DFT results

formula & symmetry & system & functional & remark & result \\
\hline
MgSbF5 & P21/c & +1.6% biaxial strain in the (010) plane & PET-MAD-S 1.6 (machine-learned potential) & - & energy relative to the unstrained cell 1.601 meV/atom; mean in-plane stress, positive in tension 1.152 GPa \\
Zn4AlVO8 & P2/m, No. 10 & +2.4% strain applied along the [001] axis & DFT (PBE) & - & energy relative to the unstrained cell 2.938 meV/atom; uniaxial stress, positive in tension 4.172 GPa \\
Zn2SiO4 phase II & - & biaxially strained by -2% in the (001) plane & SevenNet-0 (machine-learned potential) & - & energy relative to the unstrained cell 3.599 meV/atom; mean in-plane stress, positive in tension -2.357 GPa \\
TiSi & Cmmm, No. 65 & -1.2% strain applied along the [001] axis & MACE-MPA-0 (machine-learned potential) & - & energy relative to the unstrained cell 0.822 meV/atom; uniaxial stress, positive in tension -1.514 GPa \\
WTaGeSi3 & P4mm, No. 99 & +2.25% shear deformation between [100] and [001] & DFT (PBE) & doubtful: it includes the strain energy of another functional's geometry & energy relative to the unstrained cell 4.645 meV/atom \\
InSb-I & - & +1% strain applied along the [001] axis & CHGNet 0.3.0 (machine-learned potential) & - & energy relative to the unstrained cell -0.010 meV/atom; uniaxial stress, positive in tension -0.007 GPa \\
Sn2Ge3Si3 & Cm & +2% uniaxial strain along [100] & DFT (PBEsol) & - & energy relative to the unstrained cell 3.662 meV/atom; uniaxial stress, positive in tension 2.477 GPa \\
HfTiO4 & I-4m2, No. 119 & biaxially strained by +1% in the (110) plane & CHGNet 0.3.0 (machine-learned potential) & - & energy relative to the unstrained cell 1.205 meV/atom; mean in-plane stress, positive in tension 1.526 GPa \\